r2SCAN+rVV10//rev-vdW-DF2 run on adsorbed NO on the (111) surface of molybdenum, supercell area of 1.2 nm² (remark: the surface itself rearranges; at best metastable in rev-vdW-DF2; a forced packing, past saturation) finished: mean adsorption energy (per adsorbate, negative for favorable adsorption) at a surface density of 17.5 nm⁻² = -2.18 eV
optB88-vdW//rev-vdW-DF2 run on an adlayer of C6H6 on Si-terminated tetragonal MoSi2(112), 1.24 nm² cell (remark: not checked against measurements; the surface itself rearranges; a forced packing, past saturation) finished: mean adsorption energy (per adsorbate, negative for favorable adsorption) at a surface density of 3.2 nm⁻² = 0.75 eV
optB88-vdW//rev-vdW-DF2 run on an adlayer of N(CH3)3 on Co(0001), 0.85 nm² cell (remark: not checked against measurements) finished: mean adsorption energy (per adsorbate, negative for favorable adsorption) at a surface density of 1.2 nm⁻² = -1.09 eV, mean adsorption energy (per adsorbate, negative for favorable adsorption) at a surface density of 2.4 nm⁻² = -0.90 eV
RPBE//rev-vdW-DF2 run on RhAl(110) slab with Al/Rh termination and an AlF adsorbate layer, supercell area of 1.01 nm² (remark: not checked against measurements; the surface itself rearranges; at best metastable in rev-vdW-DF2; lies above a mixture of thinner and denser layers in rev-vdW-DF2) finished: mean adsorption energy (per adsorbate, negative for favorable adsorption) at a surface density of 12.9 nm⁻² = -1.77 eV
r2SCAN+rVV10//rev-vdW-DF2 run on CH3 adlayer on the Al-terminated γ-TiAl(110) surface, supercell area of 1.37 nm² (remark: not checked against measurements; the surface itself rearranges; at best metastable in rev-vdW-DF2; the slab's lower magnetic state isn't used) finished: mean adsorption energy (per adsorbate, negative for favorable adsorption) at a surface density of 8.8 nm⁻² = -1.76 eV, mean adsorption energy (per adsorbate, negative for favorable adsorption) at a surface density of 11.7 nm⁻² = -1.68 eV, mean adsorption energy (per adsorbate, negative for favorable adsorption) at a surface density of 14.6 nm⁻² = -1.23 eV
RPBE//rev-vdW-DF2 run on C6H6-covered Si/Ti-terminated C54-TiSi2(131) (a < b < c setting), supercell area of 1.84 nm² (remark: not checked against measurements; at best metastable in rev-vdW-DF2; a forced packing, past saturation) finished: mean adsorption energy (per adsorbate, negative for favorable adsorption) at a surface density of 3.3 nm⁻² = 0.69 eV
r2SCAN+rVV10//rev-vdW-DF2 run on an adlayer of NH3 on Ru(10-11), 0.93 nm² cell (remark: at best metastable in rev-vdW-DF2) finished: mean adsorption energy (per adsorbate, negative for favorable adsorption) at a surface density of 7.6 nm⁻² = -0.76 eV
r2SCAN+rVV10//rev-vdW-DF2 run on an adlayer of NO on Si-terminated Mo3Si(110), 1.35 nm² cell (remark: not checked against measurements; may be too high, as it was run without spin) finished: mean adsorption energy (per adsorbate, negative for favorable adsorption) at a surface density of 0.7 nm⁻² = -2.17 eV, mean adsorption energy (per adsorbate, negative for favorable adsorption) at a surface density of 3.0 nm⁻² = -2.18 eV, mean adsorption energy (per adsorbate, negative for favorable adsorption) at a surface density of 5.9 nm⁻² = -2.17 eV, mean adsorption energy (per adsorbate, negative for favorable adsorption) at a surface density of 8.9 nm⁻² = -2.09 eV
r2SCAN+rVV10//rev-vdW-DF2 run on adsorbed CH3 on the (111) surface of iridium, supercell area of 1.03 nm² (remark: a forced packing, past saturation) finished: mean adsorption energy (per adsorbate, negative for favorable adsorption) at a surface density of 11.6 nm⁻² = -1.50 eV
optB88-vdW//rev-vdW-DF2 run on adsorbed CO on the (111) surface of rhodium, supercell area of 1.01 nm² finished: mean adsorption energy (per adsorbate, negative for favorable adsorption) at a surface density of 12.9 nm⁻² = -1.70 eV, mean adsorption energy (per adsorbate, negative for favorable adsorption) at a surface density of 15.9 nm⁻² = -1.32 eV
r2SCAN+rVV10//rev-vdW-DF2 run on adsorbed CH3 on the (111) surface of nickel, supercell area of 0.85 nm² (remark: not checked against measurements) finished: mean adsorption energy (per adsorbate, negative for favorable adsorption) at a surface density of 1.2 nm⁻² = -2.16 eV, mean adsorption energy (per adsorbate, negative for favorable adsorption) at a surface density of 3.5 nm⁻² = -2.14 eV, mean adsorption energy (per adsorbate, negative for favorable adsorption) at a surface density of 4.7 nm⁻² = -2.15 eV, mean adsorption energy (per adsorbate, negative for favorable adsorption) at a surface density of 5.9 nm⁻² = -2.05 eV, mean adsorption energy (per adsorbate, negative for favorable adsorption) at a surface density of 7.1 nm⁻² = -1.97 eV, mean adsorption energy (per adsorbate, negative for favorable adsorption) at a surface density of 8.3 nm⁻² = -1.92 eV
optB88-vdW//rev-vdW-DF2 run on Ti5Si3(0001) slab with Si/Ti termination and a NH3 adsorbate layer, supercell area of 1.44 nm² (remark: not checked against measurements; a forced packing, past saturation; its magnetic state may differ from rev-vdW-DF2's; the program warned about an electronic state) finished: mean adsorption energy (per adsorbate, negative for favorable adsorption) at a surface density of 6.9 nm⁻² = -0.79 eV
rev-vdW-DF2 run on an adlayer of AlCl on Al/Sc-terminated Al3Sc(111), 1.16 nm² cell (remark: not checked against measurements) finished: mean adsorption energy (per adsorbate, negative for favorable adsorption) at a surface density of 0.9 nm⁻² = -2.00 eV, mean adsorption energy (per adsorbate, negative for favorable adsorption) at a surface density of 10.3 nm⁻² = -1.98 eV
RPBE//rev-vdW-DF2 run on an adlayer of NH3 on Al/Ir-terminated IrAl(110), 1.02 nm² cell (remark: not checked against measurements; lies above a mixture of thinner and denser layers in rev-vdW-DF2) finished: mean adsorption energy (per adsorbate, negative for favorable adsorption) at a surface density of 6.8 nm⁻² = 0.14 eV
RPBE//rev-vdW-DF2 run on an adlayer of NH3 on Al-terminated RuAl(100), 1.07 nm² cell (remark: not checked against measurements; at best metastable in rev-vdW-DF2; the program warned about an electronic state) finished: mean adsorption energy (per adsorbate, negative for favorable adsorption) at a surface density of 8.4 nm⁻² = -0.08 eV
RPBE//rev-vdW-DF2 run on NiSi(111) slab with Ni/Si termination and a CO adsorbate layer, supercell area of 1.16 nm² (remark: not checked against measurements) finished: mean adsorption energy (per adsorbate, negative for favorable adsorption) at a surface density of 0.9 nm⁻² = -0.40 eV, mean adsorption energy (per adsorbate, negative for favorable adsorption) at a surface density of 3.5 nm⁻² = -0.63 eV, mean adsorption energy (per adsorbate, negative for favorable adsorption) at a surface density of 5.2 nm⁻² = -0.73 eV, mean adsorption energy (per adsorbate, negative for favorable adsorption) at a surface density of 6.9 nm⁻² = -0.59 eV, mean adsorption energy (per adsorbate, negative for favorable adsorption) at a surface density of 8.6 nm⁻² = -0.47 eV, mean adsorption energy (per adsorbate, negative for favorable adsorption) at a surface density of 10.4 nm⁻² = -0.36 eV
r2SCAN+rVV10//rev-vdW-DF2 run on adlayer of AlCl on the Al termination of Al3Ta(110), supercell area of 1.4 nm² (remark: not checked against measurements; lies above a mixture of thinner and denser layers in rev-vdW-DF2) finished: mean adsorption energy (per adsorbate, negative for favorable adsorption) at a surface density of 2.9 nm⁻² = -2.23 eV
rev-vdW-DF2 run on CoAl(110) slab with Al/Co termination and an AlCl adsorbate layer, supercell area of 0.91 nm² (remark: not checked against measurements) finished: mean adsorption energy (per adsorbate, negative for favorable adsorption) at a surface density of 1.1 nm⁻² = -2.99 eV, mean adsorption energy (per adsorbate, negative for favorable adsorption) at a surface density of 6.6 nm⁻² = -3.11 eV, mean adsorption energy (per adsorbate, negative for favorable adsorption) at a surface density of 7.7 nm⁻² = -3.09 eV, mean adsorption energy (per adsorbate, negative for favorable adsorption) at a surface density of 8.8 nm⁻² = -2.99 eV, mean adsorption energy (per adsorbate, negative for favorable adsorption) at a surface density of 9.9 nm⁻² = -2.73 eV
r2SCAN+rVV10//rev-vdW-DF2 run on adsorbed AlCl on the (110) surface of tungsten, supercell area of 1.14 nm² (remark: not checked against measurements; at best metastable in rev-vdW-DF2; a forced packing, past saturation) finished: mean adsorption energy (per adsorbate, negative for favorable adsorption) at a surface density of 14.1 nm⁻² = -2.52 eV
RPBE//rev-vdW-DF2 run on adlayer of tmeda on Si-terminated NiSi2(111), 1.15 nm² cell, tmeda: tetramethylethylenediamine (remark: not checked against measurements; lies above a mixture of thinner and denser layers in rev-vdW-DF2) finished: mean adsorption energy (per adsorbate, negative for favorable adsorption) at a surface density of 1.7 nm⁻² = 0.04 eV
rev-vdW-DF2 run on an adlayer of CH3 on Al-terminated θ-CuAl2(001), 1.46 nm² cell (remark: not checked against measurements) finished: mean adsorption energy (per adsorbate, negative for favorable adsorption) at a surface density of 0.7 nm⁻² = -2.27 eV, mean adsorption energy (per adsorbate, negative for favorable adsorption) at a surface density of 2.7 nm⁻² = -2.29 eV, mean adsorption energy (per adsorbate, negative for favorable adsorption) at a surface density of 5.5 nm⁻² = -2.28 eV, mean adsorption energy (per adsorbate, negative for favorable adsorption) at a surface density of 8.2 nm⁻² = -2.18 eV, mean adsorption energy (per adsorbate, negative for favorable adsorption) at a surface density of 9.6 nm⁻² = -2.02 eV
rev-vdW-DF2 run on NO adlayer on the Ru/Si-terminated RuSi(110) surface (CsCl structure), supercell area of 0.97 nm² (remark: not checked against measurements) finished: mean adsorption energy (per adsorbate, negative for favorable adsorption) at a surface density of 1.0 nm⁻² = -2.03 eV, mean adsorption energy (per adsorbate, negative for favorable adsorption) at a surface density of 4.1 nm⁻² = -1.88 eV, mean adsorption energy (per adsorbate, negative for favorable adsorption) at a surface density of 6.2 nm⁻² = -1.79 eV, mean adsorption energy (per adsorbate, negative for favorable adsorption) at a surface density of 8.2 nm⁻² = -1.73 eV, mean adsorption energy (per adsorbate, negative for favorable adsorption) at a surface density of 9.3 nm⁻² = -1.68 eV, mean adsorption energy (per adsorbate, negative for favorable adsorption) at a surface density of 10.3 nm⁻² = -1.55 eV
optB88-vdW//rev-vdW-DF2 run on an adlayer of CH3 on Co/Si-terminated CoSi(100), 1.17 nm² cell (remark: not checked against measurements; the surface itself rearranges) finished: mean adsorption energy (per adsorbate, negative for favorable adsorption) at a surface density of 11.1 nm⁻² = -1.56 eV, mean adsorption energy (per adsorbate, negative for favorable adsorption) at a surface density of 11.9 nm⁻² = -1.43 eV
rev-vdW-DF2 run on adsorbed CO on the (111) surface of platinum, supercell area of 1.29 nm² finished: mean adsorption energy (per adsorbate, negative for favorable adsorption) at a surface density of 0.8 nm⁻² = -1.92 eV, mean adsorption energy (per adsorbate, negative for favorable adsorption) at a surface density of 2.3 nm⁻² = -1.83 eV, mean adsorption energy (per adsorbate, negative for favorable adsorption) at a surface density of 4.7 nm⁻² = -1.79 eV, mean adsorption energy (per adsorbate, negative for favorable adsorption) at a surface density of 7.0 nm⁻² = -1.74 eV, mean adsorption energy (per adsorbate, negative for favorable adsorption) at a surface density of 9.3 nm⁻² = -1.65 eV, mean adsorption energy (per adsorbate, negative for favorable adsorption) at a surface density of 11.7 nm⁻² = -1.43 eV
RPBE//rev-vdW-DF2 run on layer of adsorbed CO on the Si-terminated PtSi(011) slab (axes labelled so that b < a < c), supercell area of 1.58 nm² (remark: not checked against measurements; the surface itself rearranges; at best metastable in rev-vdW-DF2) finished: mean adsorption energy (per adsorbate, negative for favorable adsorption) at a surface density of 7.6 nm⁻² = -0.20 eV, mean adsorption energy (per adsorbate, negative for favorable adsorption) at a surface density of 10.8 nm⁻² = 0.12 eV
RPBE//rev-vdW-DF2 run on an adlayer of NO on Si-terminated IrSi(011) (axes b < a < c), 1.57 nm² cell (remark: not checked against measurements) finished: mean adsorption energy (per adsorbate, negative for favorable adsorption) at a surface density of 0.6 nm⁻² = -0.87 eV, mean adsorption energy (per adsorbate, negative for favorable adsorption) at a surface density of 2.5 nm⁻² = -1.02 eV, mean adsorption energy (per adsorbate, negative for favorable adsorption) at a surface density of 3.8 nm⁻² = -1.05 eV
optB88-vdW//rev-vdW-DF2 run on an adlayer of PF3 on Co/Si-terminated CoSi2(110), 1.21 nm² cell (remark: not checked against measurements) finished: mean adsorption energy (per adsorbate, negative for favorable adsorption) at a surface density of 5.8 nm⁻² = -1.05 eV
optB88-vdW//rev-vdW-DF2 run on an adlayer of NH3 on Si-terminated HfSi(210) (axes b < c < a), 1.07 nm² cell (remark: not checked against measurements) finished: mean adsorption energy (per adsorbate, negative for favorable adsorption) at a surface density of 6.5 nm⁻² = -0.81 eV, mean adsorption energy (per adsorbate, negative for favorable adsorption) at a surface density of 7.5 nm⁻² = -0.74 eV